We ran r2SCANh on Ag8Cu7InAl16S32 [Cm] and found that its computed Eg is 1.80 eV.
We ran r2SCANh on NbBO4 [I41/amd] and found that its magnetic moment is 0.00 μ_B/atom.
When KPb7Mo8O32 [P-4] is calculated with HSE, the formation energy per atom is -1.76 eV per atom.
We ran r2SCAN+rVV10 on HfVTe [P4/nmm] and found that its magnetic moment is 0.00 μ_B/atom.
We ran r²SCAN on a (105) slab of B3 Ni5 [I4/mcm] (no spin) and found that its E_surf is 2.38 J m⁻².
When Bi1 Cd1 Cl1 O2 [P4mm] is calculated with r2SCAN+rVV10, the E_hull (compound itself excluded from the hull) is 36 meV per atom.
We ran r²SCAN on La2 O4 [P3_121] and found that its volume is 15.5 Å^3/atom.
We ran r²SCAN on Be2 Li2 Pd3 [I4/mmm] and found that its rigidity modulus is 46 GPa and its Young's modulus E is 112 GPa.
We ran r²SCAN on a (001) slab of As1 Se2 Si1 Zr2 [P2_1/m] and found that its E_surf is 0.17 J m⁻².
When a (111) slab of Cu3Au-type Ag3Au is calculated with r²SCAN, the electron work function is 4.53 eV.
When Pt1 Zn3 [I4/mmm] is calculated with r²SCAN, the volume is 13.9 Å^3/atom.
We ran derived from HSE06, and from a hydrogen-like model (on r2SCAN's band mass), and from the study of a defect (r2SCAN, against HSE06's band edges) on an In dopant on a Cd site (InCd) in Cd10 Cu4 Ga5 Li1 S20 [P2] and found that its ionised-donor formation energy ΔEf at the CB minimum is 0.75 eV.
When Ni5BeGa2B2 [P4/mbm] is calculated with r²SCAN, the B0 is 201 GPa.
When Bi1 F2 I1 [P-3m1] is calculated with r2SCAN+rVV10, the formation energy per atom is -1.82 eV per atom.
We ran r2SCAN+rVV10 on As11 Bi5 O23 [P1] and found that its E_hull (compound itself excluded from the hull) is 33 meV per atom.
When Ca7 Cu16 Ni1 O32 [P2] is calculated with HSEsol (remark: the magnetic order is undecided), the maximum local magnetic moment is 1.70 μB and the magnetization is 0.04 T.
When Sr2Y2O5 [Cmcm] is calculated with HSE, the computed Eg is 4.80 eV.
When Al2 Sn1 Te1 [I-42d] is calculated with r2SCAN+rVV10, the B0 is 48 GPa.
When Cs1 Nb14 P7 S14 [P-6] is calculated with a learned potential, on slabs that it relaxed and DFT didn't, the mean surface energy γ of the equilibrium morphology (slabs relaxed by ML force field, not by DFT) is 0.34 J m⁻², the percentage area of the dominant form in the equilibrium habit, from slabs optimised with a machine-learned interatomic potential and not DFT is 80 %, the flatness of the Wulff polyhedron based on surface slabs relaxed only with a machine-learned force field is 8.6, the equilibrium crystal shape (ECS) elongation from MLFF-relaxed slabs without DFT relaxation is 1 and the Wulff particle sphericity Ψ (surface slabs relaxed by a machine-learning force field, not DFT) is 0.49.
We ran r²SCAN on NaAlGe2P4 [Pc] and found that its B0 is 68 GPa.
When Ni2 Sn1 Zn3 [Fd-3m] is calculated with r2SCAN+rVV10, the density is 8.36 g/cm3, the E_hull (compound itself excluded from the hull) is 131 meV per atom, the cohesive energy per atom is 3.15 eV per atom and the electronic density of states at the Fermi level N(EF) is 0.37 per eV per atom.
We ran r²SCAN on SrPd2Sn [P63/mmc] and found that its density is 7.28 g/cm3, its cohesive energy per atom is 4.05 eV per atom and its electronic density of states at the Fermi level N(EF) is 0.507 per eV per atom.
When Bi1 O6 Sb1 Ti1 [P312] is calculated with r2SCAN+rVV10, the formation energy per atom is -2.15 eV per atom.
We ran r2SCAN+U on Ba7 Bi1 Cu4 Ir4 O24 [Pc] (remark: the magnetic order is undecided) and found that its maximum local magnetic moment is 1.13 μB, its magnetization is 0.02 T, its abs((N_↑ − N_↓)/(N_↑ + N_↓)) at EF is 45 % and its energy by which FM order is favored over the best competing order is -10 meV per magnetic atom.